crystal & system & theory & remark & Hf 4f7/2 core-electron binding energy (CEBE) from the adsorbate-free substrate's vacuum level on a scale anchored to one measured line [eV] \\
\hline
a-HfO₂ functionalized with OH at 6.7 groups/nm² & surface Hf atom (bonded to 6 O, and to O of the adsorbate; 3.1 Å below the adsorbate-free surface's top heavy atom) beside reacted hexafluoroacetylacetone (enol) (split into C5HF6O2 (on Hf) and H (on O)), θ = 0.84 nm⁻² & HSE06 ΔSCF on r²SCAN+rVV10 geometries & its lab check passed, but had no case like this; one small patch, and a learned potential made the glass; its calibration, in a metal, may not carry over; other products may be lower; less sure for a transition metal in a compound & 21.18 \\